Computed values

PBEsol predicts that SnAl$_{2}$PbO$_{6}$ (No. 123) has a heat of formation of -2.0 eV atom⁻¹.